Computed values

Formula & Space group & Functional & Remark & Result \\
\hline
1T-TaSe₂ & - & LDA & doubtful: it includes the strain energy of another functional's geometry & energy relative to the 2H phase 10.28 meV/atom \\
Mo4S3Se5 & P3m1 & LDA & - & formation enthalpy -0.91 eV per atom \\